With r2SCAN, we obtain for calcium platinum germanide (CaPtGe) (space group #62) a ρ of 8.69 g/cm3, a formation energy ΔEcp relative to the most competing phases of -20 meV atom⁻¹, a cohesive energy (E_coh) of 4.86 eV atom⁻¹ and an electronic density of states at the Fermi level N(EF) of 0.41 per eV per atom.

With r2SCAN+rVV10, we obtain for As2 Ba1 O8 Zr1 (space group #12) a ρ of 4.49 g/cm3, a formation energy ΔEcp relative to the most competing phases of 4 meV atom⁻¹ and a cohesive energy (E_coh) of 5.52 eV atom⁻¹.

Experimentally, CdAl2Se4 (Fd-3m) has a density of 5.13 g/cm³ (spinel, calculated from X-ray cell; phase made at 4.5 GPa and 400 C). With r2SCAN, we obtain for CdAl2Se4 (space group Fd-3m) a ρ of 5.01 g/cm3, a formation energy ΔEcp relative to the most competing phases of 57 meV atom⁻¹ and a cohesive energy (E_coh) of 3.55 eV atom⁻¹.

Experiment gives Tc2Al (I4/mmm) a density of 8.895 g/cm³ (X-ray). With r2SCAN, we obtain for Tc2Al intermetallic (space group #139) a ρ of 8.87 g/cm3, a formation energy ΔEcp relative to the most competing phases of -112 meV atom⁻¹, a cohesive energy (E_coh) of 5.83 eV atom⁻¹ and an electronic density of states at the Fermi level N(EF) of 0.57 per eV per atom.

With r2SCAN, we obtain for Sc3Pt4In intermetallic (space group #51) a ρ of 12.10 g/cm3, a formation energy ΔEcp relative to the most competing phases of 17 meV atom⁻¹, a cohesive energy (E_coh) of 5.81 eV atom⁻¹ and an electronic density of states at the Fermi level N(EF) of 0.45 per eV per atom.

Calculations on ordered Mg0.8Cd0.2Se (space group #156) with r2SCAN yield a ρ of 3.74 g/cm3, a formation energy ΔEcp relative to the most competing phases of 2 meV atom⁻¹ and a cohesive energy (E_coh) of 3.38 eV atom⁻¹.

With r2SCAN, we obtain for CaMgSn (space group Pnma) a ρ of 3.76 g/cm3, a formation energy ΔEcp relative to the most competing phases of -89 meV atom⁻¹, a cohesive energy (E_coh) of 3.00 eV atom⁻¹ and an electronic density of states at the Fermi level N(EF) of 0.04 per eV per atom.

With r2SCAN, we obtain for lithium zirconium nitride (Li2ZrN2) (space group #164) a ρ of 4.37 g/cm3, a formation energy ΔEcp relative to the most competing phases of -114 meV atom⁻¹ and a cohesive energy (E_coh) of 5.00 eV atom⁻¹.

Calculations on scandium iron silicide (ScFe3Si2) (space group #191) with r2SCAN yield a ρ of 5.54 g/cm3, a formation energy ΔEcp relative to the most competing phases of 6 meV atom⁻¹, a cohesive energy (E_coh) of 5.03 eV atom⁻¹ and an electronic density of states at the Fermi level N(EF) of 0.17 per eV per atom.

With r2SCAN, we obtain for Gd2Fe17C3 (space group R-3m) a ρ of 7.81 g/cm3, a formation energy ΔEcp relative to the most competing phases of 37 meV atom⁻¹, a cohesive energy (E_coh) of 5.06 eV atom⁻¹ and an electronic density of states at the Fermi level N(EF) of 0.50 per eV per atom.

With r2SCAN, we obtain for NiCuAl intermetallic (space group #63) a ρ of 7.09 g/cm3, a formation energy ΔEcp relative to the most competing phases of 37 meV atom⁻¹, a cohesive energy (E_coh) of 4.46 eV atom⁻¹ and an electronic density of states at the Fermi level N(EF) of 0.26 per eV per atom.

Calculations on cesium terbium telluride (CsTbTe4) (space group #125) with r2SCAN yield a ρ of 5.87 g/cm3 and a formation energy ΔEcp relative to the most competing phases of -13 meV atom⁻¹.

Calculations on Au2 Se4 Si1 Sr1 (space group #23) with r2SCAN+rVV10 yield a ρ of 6.62 g/cm3 and a cohesive energy (E_coh) of 3.92 eV atom⁻¹.

Calculations on scandium tin oxide (Sc2SnO5) (space group #36) with r2SCAN yield a ρ of 4.50 g/cm3, a formation energy ΔEcp relative to the most competing phases of 44 meV atom⁻¹ and a cohesive energy (E_coh) of 6.23 eV atom⁻¹.

With r2SCAN+U, we obtain for rubidium iron oxide (Rb17Fe5O16) (space group #8) a ρ of 4.21 g/cm3 and a formation energy ΔEcp relative to the most competing phases of -7 meV atom⁻¹.

With r2SCAN+D4, we obtain for Al1 Ge1 Te1 (space group #166) a ρ of 4.45 g/cm3 and a formation energy ΔEcp relative to the most competing phases of -36 meV atom⁻¹.